DFT results

At the r²SCAN level, ZrV2O7 (Pa-3) shows a frequency of the strongest Raman-active phonon of 795 cm^-1, a percentage of the total Raman spectral area in the strongest line of 52, a Raman scattering efficiency of the most intense mode of 930 ×10⁻⁹ per cm per sr, a spectrally integrated Raman efficiency (all bands) of 1800 ×10⁻⁹ per cm per sr and an average high-frequency dielectric constant ε∞ of 3.86.